The reaction HfCl4 → HfCl3* + Cl* at a full inhibitor layer of pivalic acid (bound by tBuCOOH → C5H9O2* + ½ H2; 3.4 per nm²), less one molecule per cell, on clean (111) surface of copper (surface cell area 1.48 nm², p = 10 Pa) was studied in transition-state theory on optB88-vdW//r2SCAN+rVV10 (remark: not checked against measurements; the inhibitors move aside, over an unknown barrier; the product can fall back, so it assumes a further step that takes 1 s; with estimated vibrations), where its log10 of the net rate per site in s⁻¹, ignoring competing reactions (150 °C) equals -2.1, its log10 of the net rate per site in s⁻¹, ignoring competing reactions (250 °C) equals -1.5 and its log10 of the net rate per site in s⁻¹, ignoring competing reactions (350 °C) equals -1.1. The reaction O-H* + HfCp(NMe2)3 → O-Hf(C5H5)(NMe2)2* + HNMe2 (HfCp(NMe2)3 = (cyclopentadienyl)tris(dimethylamido)hafnium) at a full inhibitor layer of ethanol (bound by EtOH + OH* → C2H5O* + H2O; 5.9 per nm²), less one molecule per cell, on a-HfO2 (6.7 OH/nm²) (surface cell area 1.19 nm², p = 10 Pa) was studied in transition-state theory on ωB97M-V//r2SCAN+rVV10 (remark: not checked against measurements; one patch of a glass that a learned potential made; with estimated vibrations), where its log10 of the net rate per site in s⁻¹, ignoring competing reactions (150 °C) equals -21.9, its log10 of the net rate per site in s⁻¹, ignoring competing reactions (250 °C) equals -19.1 and its log10 of the net rate per site in s⁻¹, ignoring competing reactions (350 °C) equals -17.2. The reaction Ta(NMe2)5 → C10H29N5Ta* + H* (by C-H scission; Ta(NMe2)5 = pentakis(dimethylamido)tantalum) at a full inhibitor layer of acetic acid (bound by AcOH → C2H3O2* + ½ H2; 7.6 per nm²) on clean (0001) surface of ruthenium (surface cell area 1.57 nm², p = 10 Pa) was studied in transition-state theory on r2SCAN+rVV10 (remark: not checked against measurements; from a constrained structure, not a true saddle; the final products' energy is unknown; the inhibitors move aside, over an unknown barrier; with estimated vibrations), where its log10 of the net rate per site in s⁻¹, ignoring competing reactions (150 °C) equals -53.4, its log10 of the net rate per site in s⁻¹, ignoring competing reactions (250 °C) equals -44.4 and its log10 of the net rate per site in s⁻¹, ignoring competing reactions (350 °C) equals -38.3. The reaction C5H9O2* + H2 → tBuCOOH + H* at a full inhibitor layer of pivalic acid (bound by tBuCOOH + OH* → C5H9O2* + H2O; 0.7 per nm²) on SiOCH model surface of methylated a-SiO2 (2.8 Si-CH3/nm², 1.4 OH/nm²) (surface cell area 1.45 nm², p = 10 Pa) was studied in transition-state theory on r2SCAN+rVV10 (remark: this method missed its lab check on layers' densities and losses; one patch of a glass that a learned potential made; the slab may have a lower form), where its log10 of the net rate per site in s⁻¹, ignoring competing reactions (150 °C) equals -18.5, its log10 of the net rate per site in s⁻¹, ignoring competing reactions (250 °C) equals -14.6, its log10 of the net rate per site in s⁻¹, ignoring competing reactions (350 °C) equals -11.9 and its log10 of the net rate per site in s⁻¹, ignoring competing reactions (450 °C) equals -9.9. Within transition-state theory on r2SCAN+rVV10, the reaction N-H* + RuCp2 → N-Ru(C5H5)* + CpH (RuCp2 = bis(cyclopentadienyl)ruthenium) at a full inhibitor layer of acetylacetone (enol) (bound by Hacac + NH2* → C5H7O2* + NH3; 3.4 per nm²) on a-Si3N4 slab terminated by NH2 (4.3 nm⁻²) and NH (4.3 nm⁻²) (surface cell area 1.16 nm², p = 10 Pa) (remark: not checked against measurements; from a constrained structure, not a true saddle; its edge-sharing tetrahedra may be unusually reactive; one patch of a glass that a learned potential made; the final products' energy is unknown; the slab has a lower form; with estimated vibrations) is found to have a log10 of the net rate per site in s⁻¹, ignoring competing reactions (150 °C) of -67.0, a log10 of the net rate per site in s⁻¹, ignoring competing reactions (250 °C) of -54.3 and a log10 of the net rate per site in s⁻¹, ignoring competing reactions (350 °C) of -45.7. Within transition-state theory on rev-vdW-DF2//r2SCAN+rVV10, the reaction Hf(NMe2)4 → Hf(NMe2)3* + NMe2* (Hf(NMe2)4 = tetrakis(dimethylamido)hafnium) at a full inhibitor layer of isopropanol (bound by iPrOH → C3H7O* + ½ H2; 4.0 per nm²), less one molecule per cell, on bare W(110) (1.48 nm² cell, gas at 10 Pa) (remark: not checked against measurements; a product has no bond to the surface, and might desorb; includes a rearrangement of the surface; the inhibitors move aside, over an unknown barrier; with estimated vibrations) is found to have a log10 of the net rate per site in s⁻¹, ignoring competing reactions (150 °C) of -21.6, a log10 of the net rate per site in s⁻¹, ignoring competing reactions (250 °C) of -18.8 and a log10 of the net rate per site in s⁻¹, ignoring competing reactions (350 °C) of -16.9. The reaction Mo(CO)6 → Mo(CO)5* + CO at a full inhibitor layer of hexanethiol (bound by HexSH + OH* → C6H13S* + H2O; 4.5 per nm²), less one molecule per cell, on a-Al2O3 (7.2 OH/nm²) (surface cell area 1.11 nm², p = 10 Pa) was studied in transition-state theory on r2SCAN+rVV10 (remark: not checked against measurements; from a constrained structure, not a true saddle; one patch of a glass that a learned potential made; the slab has a lower form; with estimated vibrations), where its log10 of the net rate per site in s⁻¹, ignoring competing reactions (150 °C) equals -25.8, its log10 of the net rate per site in s⁻¹, ignoring competing reactions (250 °C) equals -20.9 and its log10 of the net rate per site in s⁻¹, ignoring competing reactions (350 °C) equals -17.6. Within transition-state theory on r2SCAN+rVV10, the reaction HfCl4 → HfCl3* + Cl* at a full inhibitor layer of 3-hexyne (bound by hexyne → C6H9* + ½ H2; 3.0 per nm²), less one molecule per cell, on clean (111) surface of platinum (surface cell area 1.67 nm², p = 10 Pa) (remark: not checked against measurements; the product can fall back, so it assumes a further step that takes 1 s; with estimated vibrations) is found to have a log10 of the net rate per site in s⁻¹, ignoring competing reactions (150 °C) of -4.0, a log10 of the net rate per site in s⁻¹, ignoring competing reactions (250 °C) of -3.1 and a log10 of the net rate per site in s⁻¹, ignoring competing reactions (350 °C) of -3.8. The reaction [C4H9S]* + Ru(EtCp)2 → EtCp* + [C4H9S]Ru(EtCp) (Ru(EtCp)2 = bis(ethylcyclopentadienyl)ruthenium) at a full inhibitor layer of butanethiol (bound by BuSH → C4H9S* + ½ H2; 6.1 per nm²), less one molecule per cell, on clean (0001) surface of cobalt (surface cell area 1.47 nm², p = 10 Pa) was studied in transition-state theory on rev-vdW-DF2//r2SCAN+rVV10 (remark: not checked against measurements; a structure isn't fully relaxed; an inhibitor lifts off the surface, over an unknown barrier; from a constrained structure, not a true saddle; the final products' energy is unknown; with estimated vibrations), where its log10 of the net rate per site in s⁻¹, ignoring competing reactions (150 °C) equals -41.6, its log10 of the net rate per site in s⁻¹, ignoring competing reactions (250 °C) equals -33.9 and its log10 of the net rate per site in s⁻¹, ignoring competing reactions (350 °C) equals -28.6. The reaction OH* + aniline → NHPh* + H2O on hydroxylated ZrO2(-111) in the monoclinic phase, with 4.5 bridging OH/nm² (surface cell area 1.33 nm², p = 10 Pa) was studied in transition-state theory on r2SCAN+rVV10 (remark: this method missed its lab check on sticking probabilities; includes a rearrangement of the surface), where its log10 of the net rate per site in s⁻¹, ignoring competing reactions (150 °C) equals -1.8, its log10 of the net rate per site in s⁻¹, ignoring competing reactions (250 °C) equals 1.6, its log10 of the net rate per site in s⁻¹, ignoring competing reactions (350 °C) equals 2.7 and its log10 of the net rate per site in s⁻¹, ignoring competing reactions (450 °C) equals 2.8. Within transition-state theory on HSE06-D3(BJ)//r2SCAN+rVV10, the reaction Ru(tmm)(CO)3 → Ru(tmm)(CO)2* + CO (Ru(tmm)(CO)3 = tricarbonyl(trimethylenemethane)ruthenium) at a full inhibitor layer of (dimethylamino)trimethylsilane (bound by SiMe3(NMe2) + H* → SiC3H9* + C2H7N; 3.4 per nm²), less one molecule per cell, on a-InGaZnO4 (6.9 OH/nm²) (surface cell area 1.16 nm², p = 10 Pa) (remark: not checked against measurements; from a constrained structure, not a true saddle; one patch of a glass that a learned potential made; the slab has a lower form; with estimated vibrations) is found to have a log10 of the net rate per site in s⁻¹, ignoring competing reactions (150 °C) of -23.7, a log10 of the net rate per site in s⁻¹, ignoring competing reactions (250 °C) of -19.3 and a log10 of the net rate per site in s⁻¹, ignoring competing reactions (350 °C) of -16.3. Within transition-state theory on r2SCAN+rVV10, the reaction O-[C4H12NSi]* + Hf(NMe2)4 → O-Hf(NMe2)3* + [C4H12NSi]NMe2 (Hf(NMe2)4 = tetrakis(dimethylamido)hafnium) at a full inhibitor layer of bis(dimethylamino)dimethylsilane (bound by SiMe2(NMe2)2 + H* → SiC4H12N* + C2H7N; 1.4 per nm²), less one molecule per cell, on Cu2O(100) with 5.6 bridging OH/nm² (model of native copper oxide) (surface cell area 1.43 nm², p = 10 Pa) (remark: not checked against measurements; with estimated vibrations) is found to have a log10 of the net rate per site in s⁻¹, ignoring competing reactions (150 °C) of -9.9, a log10 of the net rate per site in s⁻¹, ignoring competing reactions (250 °C) of -9.0 and a log10 of the net rate per site in s⁻¹, ignoring competing reactions (350 °C) of -8.4.